Calculated properties

ωB97M-V/SMD//B3LYP-D4 gives H₂O₂-driven Ga–As bond oxidation involving H₃O⁺ in aqueous medium for a cluster mimicking GaAs (Ga(OH)₂(H₂O)-AsH₂) (3 further explicit waters, etchant at 1 mol/L, its parts already together, an alternative to the lowest path found, one-step oxidation) (remark: this method missed its lab check; a closed shell was kept, though an open one is lower; probably too high, as this functional overestimates saddles with a long O-O bond; the metal has fewer neighbors than in many solids, so may react far more easily than its film; the metal may hold too few waters; ωB97M-V's barriers on metals are below measured ones) a ΔG‡ at 25 °C (maximum rise in G from the reactants or any prior minimum) of 131.1 kJ mol⁻¹. r²SCAN+rVV10 gives the reaction Si-O + HF → Si-F + H-O of one molecule with one Si-O bond in Hf₂Si₂O₅N₂ glass (at one 1.6 Å bond picked for a low transition state, with the attacked Si bonded to 3 O and 1 N, and the leaving O to 1 Si and 1 Hf at an angle of 137° to the bond, at the transition state) (remark: a learned potential made the glass; other bonds change too; the highest of 2 saddles; the attacked bond doesn't fully break) a ν_imag (rest of the glass frozen) of 132 1/cm, a leaving-group distance d(Si–O_lg) at the attacked Si of 1.69 angstrom, a distance between the attacked Si and the F of the molecule of 2.62 angstrom, a separation of the migrating hydrogen from the molecule-derived fluorine of 1.68 angstrom and an O···H distance (leaving atom to transferred atom) of 1.00 angstrom. CCSD(T)//ωB97X-D3(BJ) gives the gas-phase dissociation GaHCl2 → GaHCl + Cl (remark: not checked against measurements) a dissociation energy at 0 K of 4.36 eV. RPBE + Boltzmann transport predicts that ZrNi₂Al₅ [No. 139] (remark: the same calculation in r2SCAN missed its lab check) has a ρph along the a axis at 673 K of 29.7 μΩ·cm, an electron-phonon resistivity at 673 K along [001] of 66.4 μΩ·cm and a directionally averaged electron-phonon resistivity at 673 K of 36.4 μΩ·cm.